Relaxed structures from a DFT study of Ge on Ga's site at the As core of the Lomer edge dislocation in GaAs (F-43m)

They can include metastable forms and reference structures, such as a clean host or a free molecule. Learned potentials proposed many of the starting structures, and made any amorphous part.

The defect in the dipole's cell (As280Ga279Ge, charge -1), relaxed in r2SCAN:
560
Lattice="19.9079 -20.1493 -2.0116 19.9108 20.1493 1.9971 0 0 16.0337" pbc="T T T"
Ga 19.969 -17.997 -0.008
As 22.059 -16.56 -0.009
As 18.096 -16.5 -0.008
Ga 24.435 -12.281 -0.01
Ga 16.543 -12.151 -0.007
Ga 20.444 -12.248 -0.008
Ga 12.629 -11.992 -0.006
As 26.51 -10.881 -0.011
As 18.529 -10.761 -0.007
As 22.454 -10.811 -0.009
As 10.614 -10.684 -0.004
As 14.635 -10.688 -0.006
Ga 8.634 -6.683 -0.004
Ga 12.595 -6.682 -0.006
Ga 16.491 -6.572 -0.007
Ga 20.358 -6.482 -0.011
Ga 24.373 -6.468 -0.013
Ga 28.468 -6.372 -0.006
Ga 32.582 -6.374 -0.008
As 10.614 -5.367 -0.005
As 6.731 -5.23 -0.004
As 14.498 -5.23 -0.005
As 18.344 -5.042 -0.007
As 22.301 -5.03 -0.006
As 26.333 -4.97 0.004
As 34.716 -4.97 0.001
As 30.526 -4.887 0.029
Ga 9.399 -1.242 -0.005
Ga 11.83 -1.242 -0.005
Ga 5.568 -0.822 -0.003
Ga 15.661 -0.822 -0.008
Ga 1.569 -0.738 -0.004
Ga 19.661 -0.739 -0.011
Ga 23.68 -0.69 -0.012
Ga 37.369 -0.69 -0.018
Ga 27.696 -0.604 0.006
Ga 33.351 -0.604 0.001
As 19.589 -19.395 1.999
Ga 18.303 -15.09 1.999
Ga 22.266 -15.138 1.996
As 20.337 -13.669 1.997
As 24.351 -13.734 1.995
As 16.474 -13.528 1.998
Ga 18.527 -9.367 1.997
Ga 22.454 -9.366 1.995
Ga 26.498 -9.39 1.994
Ga 30.525 -9.394 1.993
Ga 10.615 -9.341 2
Ga 14.623 -9.342 1.998
As 8.607 -8.024 2.001
As 12.621 -8.024 1.999
As 16.573 -7.94 1.998
As 20.464 -7.904 1.996
As 24.458 -7.928 1.995
As 28.505 -7.877 1.994
Ga 10.615 -4.034 2
Ga 6.855 -3.87 2.001
Ga 14.375 -3.87 1.999
Ga 18.123 -3.629 1.997
Ga 22.047 -3.598 1.995
Ga 26.064 -3.486 1.993
Ga 34.986 -3.488 1.991
Ge 30.529 -3.176 1.996
As 8.796 -2.515 2
As 12.434 -2.516 2
As 5.144 -2.213 2.002
As 16.086 -2.212 1.998
As 19.991 -2.142 1.997
As 23.934 -2.108 1.996
As 37.114 -2.108 1.99
As 27.957 -1.978 1.992
As 33.093 -1.98 1.987
Ga 8.19 1.913 2.002
Ga 13.04 1.913 1.999
Ga 4.068 2.102 2.003
Ga 17.163 2.102 1.997
Ga 21.17 2.152 1.996
Ga 25.096 2.222 1.995
Ga 35.954 2.222 1.989
Ga 28.795 2.655 1.993
Ga 32.255 2.654 1.992
As 10.615 3.113 2
As 6.25 3.472 2.002
As 14.98 3.471 1.999
As 19.08 3.589 1.997
As 23.043 3.649 1.996
As 26.771 3.917 1.994
As 34.278 3.917 1.991
As 30.525 4.258 1.992
Ga 8.601 7.726 2.001
Ga 12.631 7.725 1.999
Ga 16.706 7.868 1.998
Ga 20.697 7.901 1.996
Ga 24.597 7.998 1.994
Ga 28.511 8.157 1.993
As 10.616 9.249 2
As 14.63 9.267 1.999
As 18.686 9.337 1.997
As 22.611 9.389 1.995
As 26.505 9.461 1.994
Ga 24.65 13.577 1.994
Ga 16.769 13.681 1.996
Ga 20.782 13.667 1.995
As 18.84 15.119 2
As 22.796 15.107 1.997
Ga 19.966 -17.999 4.005
As 22.057 -16.561 4.002
As 18.095 -16.499 4.007
Ga 24.434 -12.281 4
Ga 16.542 -12.151 4.002
Ga 20.443 -12.248 4.002
Ga 12.629 -11.992 4.002
As 26.509 -10.881 3.999
As 18.528 -10.761 4.002
As 22.453 -10.811 4
As 10.614 -10.684 4.004
As 14.634 -10.688 4.003
Ga 8.634 -6.683 4.005
Ga 12.595 -6.682 4.004
Ga 16.491 -6.572 4.004
Ga 20.358 -6.481 4.002
Ga 24.373 -6.467 4.001
Ga 28.466 -6.375 3.996
Ga 32.582 -6.375 3.996
As 10.614 -5.367 4.004
As 6.731 -5.23 4.005
As 14.498 -5.23 4.004
As 18.343 -5.042 4
As 22.301 -5.03 3.997
As 26.334 -4.969 3.984
As 34.714 -4.97 3.981
As 30.525 -4.894 3.96
Ga 9.399 -1.242 4.005
Ga 11.83 -1.242 4.005
Ga 5.568 -0.822 4.008
Ga 15.661 -0.822 4.003
Ga 1.569 -0.739 4.01
Ga 19.661 -0.738 4.004
Ga 23.68 -0.69 4.003
Ga 37.369 -0.69 3.997
Ga 27.697 -0.605 3.98
Ga 33.348 -0.607 3.978
As 7.759 0.532 4.006
As 13.47 0.532 4.003
As 3.698 0.699 4.009
As 17.532 0.7 4.002
As 21.549 0.754 4.003
As 35.496 0.85 4.006
As 25.552 0.85 4.013
As 29.272 1.3 3.989
As 31.777 1.3 3.987
Ga 10.616 4.64 4.005
Ga 6.408 4.915 4.006
Ga 14.823 4.914 4.003
Ga 18.874 5.011 4.002
Ga 22.837 5.059 4.002
Ga 26.679 5.291 3.997
Ga 34.371 5.291 3.994
Ga 30.525 5.559 3.994
As 8.583 6.22 4.005
As 12.648 6.22 4.004
As 16.788 6.415 4.003
As 20.803 6.48 4.002
As 24.665 6.621 3.999
As 28.516 6.823 3.997
As 32.534 6.824 3.995
Ga 14.643 10.759 4.004
Ga 18.687 10.783 4.002
Ga 22.614 10.783 4
Ga 26.517 10.806 3.999
As 16.683 12.22 4.003
As 20.676 12.245 4.001
As 24.567 12.209 3.999
As 12.636 12.272 4.005
Ga 23.017 16.52 4
Ga 19.093 16.552 4.002
As 21.15 18.007 4
As 19.561 -19.404 6.004
Ga 18.301 -15.091 6.01
Ga 22.264 -15.139 6.006
As 20.335 -13.669 6.007
As 24.35 -13.734 6.004
As 16.473 -13.528 6.006
Ga 18.525 -9.368 6.007
Ga 22.453 -9.366 6.005
Ga 26.498 -9.394 6.007
Ga 30.525 -9.391 6.001
Ga 10.614 -9.342 6.008
Ga 14.622 -9.343 6.007
As 8.607 -8.024 6.01
As 12.621 -8.024 6.008
As 16.572 -7.941 6.008
As 20.463 -7.906 6.006
As 24.458 -7.93 6.004
As 28.501 -7.877 6.001
Ga 10.614 -4.033 6.008
Ga 6.847 -3.869 6.01
Ga 14.384 -3.868 6.008
Ga 18.152 -3.628 6.004
Ga 22.12 -3.597 6.001
Ga 26.213 -3.522 5.992
Ga 34.837 -3.523 5.989
Ga 30.525 -3.385 5.954
As 8.791 -2.515 6.009
As 12.438 -2.516 6.009
As 5.126 -2.216 6.01
As 16.103 -2.215 6.006
As 20.036 -2.148 6.004
As 24.043 -2.117 6
As 37.005 -2.117 5.994
As 28.203 -2.019 5.974
As 32.846 -2.02 5.972
Ga 8.189 1.912 6.011
Ga 13.042 1.912 6.008
Ga 4.066 2.102 6.014
Ga 17.165 2.102 6.008
Ga 21.173 2.151 6.009
Ga 25.095 2.221 6.015
Ga 35.955 2.22 6.008
Ga 28.792 2.655 5.983
Ga 32.258 2.655 5.981
As 10.615 3.112 6.01
As 6.248 3.471 6.011
As 14.982 3.471 6.008
As 19.082 3.588 6.008
As 23.044 3.65 6.011
As 26.77 3.918 6.001
As 34.28 3.917 5.998
As 30.525 4.256 5.995
Ga 8.601 7.726 6.01
Ga 12.631 7.725 6.009
Ga 16.706 7.868 6.008
Ga 20.697 7.901 6.007
Ga 24.597 7.998 6.003
Ga 28.511 8.157 6.001
As 10.616 9.249 6.01
As 14.631 9.268 6.009
As 18.686 9.337 6.007
As 22.612 9.389 6.004
As 26.505 9.461 6.003
Ga 24.649 13.577 6.004
Ga 16.768 13.682 6.009
Ga 20.782 13.668 6.007
As 18.839 15.119 6.003
As 22.796 15.107 6.004
Ga 19.954 -18.005 8.009
As 22.048 -16.566 8.008
As 18.076 -16.514 8.008
Ga 24.434 -12.282 8.009
Ga 16.54 -12.151 8.011
Ga 20.444 -12.246 8.009
Ga 12.627 -11.993 8.012
As 26.509 -10.884 8.01
As 18.527 -10.762 8.011
As 22.455 -10.811 8.009
As 10.614 -10.683 8.013
As 14.633 -10.689 8.011
Ga 8.633 -6.682 8.014
Ga 12.596 -6.681 8.012
Ga 16.494 -6.57 8.011
Ga 20.364 -6.479 8.008
Ga 24.377 -6.467 8.006
Ga 28.469 -6.374 8.001
Ga 32.58 -6.375 8
As 10.614 -5.366 8.012
As 6.729 -5.229 8.014
As 14.501 -5.23 8.012
As 18.35 -5.041 8.009
As 22.313 -5.029 8.007
As 26.352 -4.973 8.003
As 34.697 -4.974 8
As 30.525 -4.847 7.993
Ga 9.398 -1.241 8.012
Ga 11.832 -1.241 8.013
Ga 5.556 -0.824 8.015
Ga 15.672 -0.824 8.011
Ga 1.546 -0.743 8.015
Ga 19.684 -0.743 8.009
Ga 23.722 -0.701 8.005
Ga 37.327 -0.701 8
Ga 27.817 -0.636 7.993
Ga 33.232 -0.636 7.99
As 7.752 0.529 8.014
As 13.476 0.529 8.011
As 3.683 0.695 8.016
As 17.546 0.695 8.009
As 21.577 0.745 8.008
As 25.614 0.816 8.005
As 35.435 0.817 7.998
As 29.28 1.331 8.001
As 31.769 1.331 7.999
Ga 10.616 4.639 8.014
Ga 6.407 4.914 8.016
Ga 14.824 4.914 8.013
Ga 18.876 5.01 8.012
Ga 22.839 5.058 8.015
Ga 26.682 5.292 8.004
Ga 34.369 5.292 8.001
Ga 30.525 5.556 8
As 8.583 6.219 8.014
As 12.648 6.219 8.013
As 16.789 6.414 8.012
As 20.805 6.48 8.012
As 24.667 6.621 8.007
As 28.518 6.823 8.005
As 32.532 6.824 8.004
Ga 14.643 10.755 8.017
Ga 18.687 10.783 8.012
Ga 22.615 10.782 8.009
Ga 26.518 10.806 8.008
As 16.682 12.219 8.012
As 20.677 12.243 8.011
As 24.568 12.208 8.008
As 12.64 12.272 8.012
Ga 22.988 16.521 8.008
Ga 19.021 16.552 8.007
As 21.104 18.001 8.008
As 19.561 -19.404 10.013
Ga 18.3 -15.092 10.007
Ga 22.263 -15.141 10.01
As 20.334 -13.671 10.01
As 24.348 -13.738 10.011
As 16.472 -13.529 10.014
Ga 18.527 -9.366 10.014
Ga 22.456 -9.365 10.012
Ga 26.502 -9.389 10.011
Ga 30.524 -9.394 10.01
Ga 10.615 -9.341 10.017
Ga 14.623 -9.342 10.015
As 8.607 -8.024 10.018
As 12.622 -8.023 10.016
As 16.574 -7.94 10.015
As 20.466 -7.903 10.013
As 24.462 -7.927 10.011
As 28.511 -7.868 10.011
Ga 10.614 -4.033 10.017
Ga 6.845 -3.868 10.018
Ga 14.385 -3.867 10.016
Ga 18.157 -3.628 10.013
Ga 22.128 -3.598 10.012
Ga 26.22 -3.523 10.011
Ga 34.83 -3.524 10.008
Ga 30.525 -3.368 10.011
As 8.791 -2.515 10.016
As 12.438 -2.516 10.017
As 5.123 -2.217 10.019
As 16.107 -2.216 10.014
As 20.043 -2.149 10.013
As 24.054 -2.119 10.012
As 36.995 -2.119 10.007
As 28.218 -2.025 10.01
As 32.83 -2.026 10.007
Ga 8.185 1.91 10.018
Ga 13.045 1.91 10.015
Ga 4.058 2.098 10.02
Ga 17.173 2.099 10.014
Ga 21.186 2.144 10.013
Ga 25.124 2.197 10.012
Ga 35.926 2.198 10.005
Ga 28.791 2.664 10.009
Ga 32.258 2.663 10.008
As 10.615 3.11 10.017
As 6.244 3.469 10.018
As 14.986 3.468 10.015
As 19.091 3.583 10.014
As 23.063 3.635 10.013
As 26.77 3.921 10.01
As 34.28 3.921 10.008
As 30.525 4.262 10.009
Ga 8.602 7.725 10.019
Ga 12.63 7.725 10.018
Ga 16.707 7.866 10.018
Ga 20.696 7.903 10.014
Ga 24.599 7.998 10.012
Ga 28.513 8.156 10.011
As 10.616 9.25 10.017
As 14.631 9.265 10.019
As 18.685 9.338 10.015
As 22.613 9.388 10.013
As 26.507 9.46 10.012
Ga 24.646 13.579 10.012
Ga 16.764 13.681 10.014
Ga 20.776 13.67 10.013
As 18.828 15.12 10.013
As 22.79 15.107 10.013
Ga 19.966 -17.999 12.013
As 22.056 -16.562 12.015
As 18.096 -16.499 12.01
Ga 24.434 -12.282 12.013
Ga 16.542 -12.152 12.018
Ga 20.443 -12.249 12.015
Ga 12.629 -11.992 12.02
As 26.509 -10.883 12.013
As 18.528 -10.762 12.017
As 22.453 -10.813 12.014
As 10.614 -10.684 12.021
As 14.634 -10.689 12.018
Ga 8.633 -6.682 12.022
Ga 12.596 -6.681 12.02
Ga 16.495 -6.57 12.019
Ga 20.365 -6.479 12.017
Ga 24.377 -6.468 12.017
Ga 28.469 -6.374 12.02
Ga 32.58 -6.374 12.019
As 10.614 -5.366 12.021
As 6.729 -5.229 12.022
As 14.501 -5.23 12.02
As 18.35 -5.041 12.018
As 22.313 -5.029 12.018
As 26.352 -4.974 12.019
As 34.697 -4.974 12.016
As 30.525 -4.846 12.029
Ga 9.398 -1.241 12.02
Ga 11.832 -1.241 12.021
Ga 5.556 -0.824 12.023
Ga 15.672 -0.824 12.019
Ga 1.546 -0.743 12.024
Ga 19.684 -0.743 12.018
Ga 23.722 -0.701 12.019
Ga 37.327 -0.701 12.013
Ga 27.816 -0.636 12.027
Ga 33.234 -0.635 12.024
As 7.752 0.529 12.022
As 13.476 0.529 12.019
As 3.683 0.695 12.024
As 17.546 0.695 12.018
As 21.577 0.745 12.017
As 25.614 0.817 12.019
As 35.436 0.818 12.013
As 29.28 1.331 12.018
As 31.77 1.331 12.017
Ga 10.615 4.638 12.02
Ga 6.407 4.913 12.021
Ga 14.824 4.912 12.018
Ga 18.877 5.008 12.016
Ga 22.839 5.057 12.011
Ga 26.682 5.291 12.017
Ga 34.368 5.291 12.014
Ga 30.525 5.556 12.018
As 8.583 6.217 12.021
As 12.648 6.217 12.02
As 16.791 6.41 12.019
As 20.805 6.479 12.014
As 24.667 6.62 12.015
As 28.518 6.823 12.015
As 32.532 6.823 12.013
Ga 14.639 10.76 12.02
Ga 18.685 10.783 12.019
Ga 22.613 10.783 12.016
Ga 26.517 10.807 12.015
As 16.678 12.222 12.019
As 20.673 12.246 12.017
As 24.566 12.209 12.016
As 12.63 12.281 12.021
Ga 22.984 16.521 12.017
Ga 19.013 16.552 12.018
As 21.097 18 12.017
As 19.589 -19.396 14.019
Ga 18.303 -15.09 14.019
Ga 22.266 -15.138 14.019
As 20.337 -13.669 14.02
As 24.351 -13.734 14.019
As 16.474 -13.528 14.023
Ga 18.526 -9.368 14.021
Ga 22.453 -9.368 14.018
Ga 26.499 -9.392 14.015
Ga 30.524 -9.391 14.019
Ga 10.614 -9.342 14.025
Ga 14.623 -9.343 14.022
As 8.607 -8.025 14.025
As 12.621 -8.024 14.023
As 16.573 -7.941 14.022
As 20.463 -7.906 14.02
As 24.457 -7.931 14.018
As 28.502 -7.875 14.022
Ga 10.615 -4.033 14.025
Ga 6.846 -3.868 14.026
Ga 14.384 -3.868 14.024
Ga 18.152 -3.628 14.022
Ga 22.12 -3.597 14.024
Ga 26.213 -3.522 14.03
Ga 34.837 -3.522 14.027
As 8.791 -2.515 14.024
As 12.438 -2.516 14.025
As 5.126 -2.216 14.028
As 16.103 -2.215 14.023
As 20.036 -2.148 14.023
As 24.044 -2.117 14.025
As 37.005 -2.117 14.019
As 28.202 -2.018 14.046
As 32.847 -2.019 14.042
Ga 8.189 1.912 14.025
Ga 13.041 1.912 14.023
Ga 4.066 2.101 14.026
Ga 17.165 2.101 14.02
Ga 21.173 2.15 14.018
Ga 25.094 2.222 14.009
Ga 35.956 2.221 14.003
Ga 28.792 2.655 14.037
Ga 32.258 2.655 14.035
As 10.615 3.111 14.024
As 6.248 3.471 14.026
As 14.982 3.47 14.023
As 19.083 3.587 14.021
As 23.043 3.65 14.014
As 26.77 3.917 14.02
As 34.28 3.917 14.017
As 30.525 4.256 14.023
Ga 8.602 7.725 14.025
Ga 12.63 7.724 14.023
Ga 16.706 7.866 14.021
Ga 20.698 7.9 14.019
Ga 24.597 7.997 14.019
Ga 28.512 8.157 14.019
As 10.616 9.25 14.026
As 14.63 9.265 14.022
As 18.686 9.336 14.021
As 22.612 9.388 14.019
As 26.505 9.46 14.019
Ga 24.646 13.579 14.02
Ga 16.764 13.681 14.025
Ga 20.776 13.67 14.022
As 18.828 15.12 14.023
As 22.79 15.107 14.021
Ga 30.525 -3.381 14.067
As 7.759 0.532 16.03
As 13.47 0.532 16.027
As 3.698 0.699 16.031
As 17.532 0.699 16.025
As 21.549 0.753 16.023
As 25.551 0.852 16.01
As 35.498 0.851 16.005
As 29.272 1.3 16.031
As 31.777 1.301 16.029
Ga 10.616 4.64 16.029
Ga 6.408 4.914 16.03
Ga 14.823 4.914 16.027
Ga 18.874 5.01 16.025
Ga 22.837 5.059 16.023
Ga 26.679 5.291 16.024
Ga 34.371 5.291 16.021
Ga 30.525 5.559 16.024
As 8.583 6.22 16.03
As 12.648 6.219 16.028
As 16.788 6.414 16.027
As 20.803 6.48 16.025
As 24.665 6.621 16.024
As 28.516 6.823 16.023
As 32.534 6.823 16.021
Ga 14.642 10.756 16.025
Ga 18.688 10.781 16.025
Ga 22.614 10.781 16.023
Ga 26.517 10.806 16.023
As 16.683 12.217 16.027
As 20.676 12.243 16.024
As 24.567 12.208 16.023
As 12.639 12.273 16.031
Ga 22.988 16.521 16.026
Ga 19.021 16.552 16.03
As 21.104 18.001 16.027
